Calculated properties

[r²SCAN+rVV10] β-Si₃N₄(0001) (6.0 NH₂/nm², 6.0 NH/nm²) after uptake of 1.3 HF/nm², in-plane supercell area: 1.50 nm2: vacuum-referenced valence-band maximum (VBM) of the slab = -4.69 eV, slab E_C relative to the vacuum level = -0.72 eV
[r²SCAN+rVV10] otherwise hydrogen-covered (0001) face of 4H-SiC, reaction SiH3* + H* → SiH2* + H2(g) (elimination from an adsorbed fragment; the group's H leaves with the other site's H, and its Si atom bonds to that site) at two neighbouring top atoms (Si-SiH3 and Si-H), computational cell spanning 0.98 nm^2 (remark: its k-points omit Γ, so the gap may be too wide): E_HOMO − E_vac of the slab before the reaction step = -6.15 eV, E_LUMO − E_vac of the slab before reaction = -3.02 eV, slab HOMO energy vs. vacuum after reaction (any gas-phase product removed) = -6.07 eV
[r²SCAN+rVV10] dimerized Si(100)-(2×1) with one terminal Si-F bond per dimer atom, etch step (*Si)2SiF2 + H2O(g) → (*Si)SiF2(OH) + *SiH (H2O breaking the Si-Si back bond; once the site has reacted with 1 F2), lateral cell size: 1.18 nm² (remark: its k-points omit Γ, so the gap may be too wide): E_HOMO − E_vac of the slab before reaction = -6.76 eV, vacuum-aligned LUMO level of the starting slab = -5.31 eV
[r²SCAN+rVV10] CdF₂(111) facet, in-plane supercell area: 1.50 nm2: vacuum-referenced valence-band maximum (VBM) of the slab = -8.62 eV, slab E_C relative to the vacuum level = -4.63 eV
[HSE06//r²SCAN+rVV10] α-cristobalite SiO₂(101) with 4.9 × 10^14 cm⁻² single silanols, after adsorbing 2.5 × 10^14 cm⁻² HCl, in-plane supercell area: 1.63 nm2: vacuum-referenced valence-band maximum (VBM) of the slab = -8.32 eV, slab E_C relative to the vacuum level = -1.95 eV
[r²SCAN+rVV10] Si0.5Ge0.5(100)-(2×1), with one H on each dimer atom, etch step (*Ge)(*GeH)(*Si)SiF + HF(g) + H2O(g) → (*GeH)(*Si)SiF2 + *GeH + H2O(g) (HF breaking the Si-Ge back bond, with H2O as the proton's relay), at the Si that starts bonded to F at 1.61, Si at 2.36, Ge at 2.39 and Ge at 2.46 Å, whose 2.39 Å bond breaks, 1.22 nm² cell (remark: its k-points omit Γ, so the gap may be too wide; one random arrangement of the alloy): E_HOMO − E_vac of the slab before reaction = -5.23 eV, vacuum-aligned LUMO level of the starting slab = -3.60 eV, slab HOMO energy vs. vacuum after reaction, with any gas-phase product removed = -5.38 eV, bottom of the slab's unoccupied states relative to vacuum at the end of the step, with any evolved gas removed = -3.61 eV
[HSE06//r²SCAN+rVV10] MoS₂ nanosheet one layer thick, carrying 1.4 F adatoms per square nanometre, in-plane supercell area: 1.40 nm2: vacuum-referenced valence-band maximum (VBM) of the slab = -6.59 eV, slab E_C relative to the vacuum level = -4.55 eV
[HSE06//r²SCAN+rVV10] clean Ge(100) surface in the p(2×2) buckled-dimer reconstruction, in-plane supercell area: 1.28 nm2: vacuum-referenced valence-band maximum (VBM) of the slab = -5.07 eV, slab E_C relative to the vacuum level = -4.41 eV